[ωB97M-V//r2SCAN+rVV10] amino-functionalized HfO₂(001) (monoclinic phase, μ-NH₂ coverage 3.8/nm², μ-OH coverage 3.8/nm²), reaction Hf(NMe2)4 → HfC8H24N4(H)* (in which the surface's O-H bond parts, with what it took from the surface in brackets; Hf(NMe2)4 = tetrakis(dimethylamido)hafnium), 1.06 nm² of surface per supercell (remark: not checked against measurements; the slab has a lower form): reaction energy (from the separated reactants to the adsorbed products, with the surface annealed) = -2.34 eV
[optB88-vdW//r2SCAN+rVV10] amorphous MoO₃ with 4.1 OH/nm² (model of the native oxide on Mo), reaction [C4H9S]* + Ru(tmm)(CO)3 → [C4H9S]Ru(tmm)(CO)2* + CO (Ru(tmm)(CO)3 = tricarbonyl(trimethylenemethane)ruthenium) at a full inhibitor layer of butanethiol (bound by BuSH + OH* → C4H9S* + H2O; 4.1 per nm²), less one molecule per cell,, 1.46 nm² of surface per supercell (remark: not checked against measurements; one patch of a glass that a learned potential made): reaction energy (from the separated reactants to the adsorbed products) = 0.26 eV, reaction energy (from the separated reactants to the separated products) = 0.20 eV
[rev-vdW-DF2//r2SCAN+rVV10] hydroxylated m-ZrO₂(1̄11) with 4.5 bridging OH/nm², reaction O-H* + Ru(acac)3 → O-Ru(acac)2* + Hacac (Ru(acac)3 = tris(acetylacetonato)ruthenium), 1.33 nm² of surface per supercell (remark: not checked against measurements): reaction energy (from the separated reactants to the adsorbed products) = -1.08 eV, reaction energy (from the separated reactants to the separated products) = 0.52 eV, reaction energy (from the separated reactants to the separated products, with the surface annealed) = -0.73 eV, desorption energy of the gaseous product = 1.60 eV
[optB88-vdW//r2SCAN+rVV10] a-Al₂O₃ with a surface OH coverage of 7.2 per nm², reaction Mo(CO)6 → Mo(CO)5* + CO at a full inhibitor layer of octylphosphonic acid (bound by OctPO3H2 → OctPO3H2*; 4.5 per nm²), less one molecule per cell,, 1.11 nm² of surface per supercell (remark: not checked against measurements; one patch of a glass that a learned potential made; the reference layer relaxed to a lower form; the slab has a lower form): reaction energy (from the separated reactants to the adsorbed products) = 1.03 eV
[r2SCAN+rVV10] wz-CoO(0001) with 5.7 bridging OH nm⁻², as a model of the native oxide on cobalt, reaction HfCl4 → HfCl3* + Cl* at a full inhibitor layer of 3-hexyne (bound by hexyne + H* → C6H11*; 2.8 per nm²), 1.40 nm² of surface per supercell (remark: not checked against measurements; in the adsorbed product the ligand only bridges to the surface): reaction energy (from the separated reactants to the adsorbed products) = -0.64 eV
[rev-vdW-DF2//r2SCAN+rVV10] disordered RuO₂ on Ru(0001) with an OH density of 3.8 nm⁻² (ruthenium native-oxide model), reaction Ru(chd)(CO)3 → C9H7O3Ru* + H* (by C-H scission; Ru(chd)(CO)3 = tricarbonyl(1,3-cyclohexadiene)ruthenium), 1.57 nm² of surface per supercell (remark: not checked against measurements; its electronic state is in doubt; one patch of a glass that a learned potential made): reaction energy (from the separated reactants to the adsorbed products) = -1.20 eV
[r2SCAN+rVV10] clean Ru(0001) surface, reaction [C4H9S]* + AlEt3 → Et* + [C4H9S]AlEt2 (AlEt3 = triethylaluminium) at a full inhibitor layer of butanethiol (bound by BuSH → C4H9S* + ½ H2; 5.7 per nm²), less one molecule per cell,, 1.57 nm² of surface per supercell (remark: not checked against measurements): reaction energy (from the separated reactants to the adsorbed products) = 0.40 eV, reaction energy (from the separated reactants to the separated products) = 1.28 eV
[optB88-vdW//r2SCAN+rVV10] TiN (100), bare, reaction Ru(tmm)(CO)3 → Ru(tmm)(CO)2* + CO* (Ru(tmm)(CO)3 = tricarbonyl(trimethylenemethane)ruthenium) at a full inhibitor layer of 1,3-dimethylimidazol-2-ylidene (bound by IMe → C5H7N2* + ½ H2; 3.4 per nm²), 1.78 nm² of surface per supercell (remark: not checked against measurements; a product has no bond to the surface, and might desorb; its electronic state is in doubt): reaction energy (from the separated reactants to the adsorbed products) = -0.34 eV